Compound & Space group & Functional & Result \\
\hline
N6Nb2TiZr3 & No. 156 & DFT (PBEsol) & single-crystal elastic constant C33 582.0 GPa; single-crystal elastic constant C44 125.8 GPa; ν (Hill average) 0.264; longitudinal sound velocity v_l (polycrystalline) 8.207 km s⁻¹; isotropic aggregate V_S 4.648 km s⁻¹; θ_D^el 693.8 K \\
IrNb3Pt2 & No. 123 & DFT (PBEsol) & single-crystal elastic constant C33 468.5 GPa; single-crystal elastic constant C44 159.1 GPa; direction-averaged Drude plasma frequency 6.368 eV; intraband plasma energy for polarisation parallel to the basal plane 6.962 eV; c-axis Drude plasma frequency 4.972 eV; mean ρ_0 × λ over crystal directions 8.006 10⁻¹⁶ Ω m² \\